First-principles data

formula & system & theory & remark & upper-bound log₁₀[k∞(100 °C)/(cm³ molec⁻¹ s⁻¹)] & upper-bound log₁₀[k∞(200 °C)/(cm³ molec⁻¹ s⁻¹)] & upper-bound log₁₀[k∞(300 °C)/(cm³ molec⁻¹ s⁻¹)] & upper-bound log₁₀[k∞(400 °C)/(cm³ molec⁻¹ s⁻¹)] \\
\hline
Br + Al(C2H5)3 → HBr + Al(CH3CH)(C2H5)2 (abstraction, gas phase) & - & collision-limit rate theory on PBE0-D3(BJ)//ωB97X-D3(BJ) & no saddle was found, and the real rate may be far lower; the pair may be trapped as a complex & -10.0 & -9.7 & -9.5 & -9.4 \\
homogeneous gas reaction in which RhCl(PF3)2 and Al(C2H5)3 swap ligands to yield Rh(C2H5)(PF3)2 and Al(C2H5)2Cl & - & collision theory for hard spheres 5 Å across & not checked against measurements; no saddle was found, and the real rate may be far lower; one step's saddle wasn't found in DFT & -9.6 & -9.6 & -9.5 & -9.5 \\
the gas-phase protolysis Ta((CH3)3CN)(N(CH3)2)3 + HCOOH → Ta((CH3)3CN)(N(CH3)2)2(HCOO) + HN(CH3)2 & - & collision theory for hard spheres 5 Å across & not checked against measurements; no saddle was found, and the real rate may be far lower & -9.5 & -9.4 & -9.4 & -9.3 \\
homogeneous gas reaction in which NbH3Cl2 and BH3 swap ligands to yield NbH4Cl and BH2Cl & - & collision-limit rate theory on PBE0-D3(BJ)//ωB97X-D3(BJ) & not checked against measurements; no saddle was found, and the real rate may be far lower; the pair may be trapped as a complex & -23.6 & -20.2 & -18.1 & -16.6 \\
gas-phase proton-transfer reaction WO(NH2)F3 + NH3 → WO(NH2)2F2 + HF & - & collision-limit rate theory on PBE0-D3(BJ)//ωB97X-D3(BJ) & the same calculation in ωB97M-V missed its lab check on rates; no saddle was found, and the real rate may be far lower & -15.4 & -14.2 & -13.4 & -12.8 \\
homogeneous gas reaction in which TiH3Cl and BH3 swap ligands to yield TiH4 and BH2Cl & - & collision-limit rate theory on PW6B95-D3(BJ)//ωB97X-D3(BJ) & not checked against measurements; no saddle was found, and the real rate may be far lower; the pair may be trapped as a complex & -25.5 & -22.0 & -19.8 & -18.2 \\
the gas-phase protolysis ScClF2 + HF → ScF3 + HCl & - & collision-limit rate theory on ωB97M-V//ωB97X-D3(BJ) & this method missed its lab check on rates; no saddle was found, and the real rate may be far lower & -9.3 & -9.2 & -9.2 & -9.2 \\
homogeneous gas reaction in which HfCl4 and Ga(CH3)3 swap ligands to yield Hf(CH3)Cl3 and Ga(CH3)2Cl & - & collision-limit rate theory on ωB97M-V//ωB97X-D3(BJ) & not checked against measurements; no saddle was found, and the real rate may be far lower & -13.3 & -12.2 & -11.5 & -11.0 \\
gas-phase proton-transfer reaction In(NH2)2F + NH3 → In(NH2)3 + HF & - & collision-limit rate theory on PW6B95-D3(BJ)//ωB97X-D3(BJ) & the same calculation in ωB97M-V missed its lab check on rates; no saddle was found, and the real rate may be far lower & -18.9 & -16.9 & -15.5 & -14.6 \\
homogeneous gas reaction in which WH2Cl3 and AlH3 swap ligands to yield WH3Cl2 and AlH2Cl & - & collision theory for hard spheres 5 Å across & not checked against measurements; no saddle was found, and the real rate may be far lower; the pair may be trapped as a complex & -9.4 & -9.3 & -9.3 & -9.2 \\
the gas-phase ligand exchange Hf(C2H5)2F2 + Zn(C2H5)2 → Hf(C2H5)3F + Zn(C2H5)F & - & collision-limit rate theory on CCSD(T)//ωB97X-D3(BJ) & not checked against measurements; no saddle was found, and the real rate may be far lower; one step's saddle wasn't found in DFT & -28.3 & -24.4 & -21.8 & -20.0 \\
gas-phase reaction Al(CH3CH(CH3)O)(CH3)2 + Si(OH)2(OSiH3)2 → Al(OSi(OH)(OSiH3)2)(CH3)2 + CH3CH(CH3)OH & second reactant: a molecular model of a geminal silanol; surface modeled: silica & collision-limit rate theory on r²SCAN-D4//ωB97X-D3(BJ) & not checked against measurements; no saddle was found, and the real rate may be far lower; the pair has a much lower bound form, so the molecule may stay on the site instead; the new group bends back onto the metal, which a surface may not allow & -9.6 & -9.5 & -9.5 & -9.5 \\
the gas-phase oxidative addition RuH2(PF3)3 + SiH4 → RuH3(SiH3)(PF3)3 & - & collision theory for hard spheres 5 Å across & not checked against measurements; no saddle was found, and the real rate may be far lower; one step's saddle wasn't found in DFT; may be far slower at low pressure & -9.4 & -9.3 & -9.3 & -9.3 \\
the gas-phase ligand exchange TiH3Br + BH3 → TiH4 + BH2Br & - & collision-limit rate theory on CCSD(T)//ωB97X-D3(BJ) & not checked against measurements; no saddle was found, and the real rate may be far lower; the pair may be trapped as a complex & -28.0 & -24.1 & -21.5 & -19.7 \\
gas-phase proton-transfer reaction AlF3 + CH3CH2OH → Al(CH3CH2O)F2 + HF & - & collision-limit rate theory on ωB97M-V//ωB97X-D3(BJ) & this method missed its lab check on rates; no saddle was found, and the real rate may be far lower; the pair may be trapped as a complex & -15.1 & -13.9 & -13.1 & -12.6 \\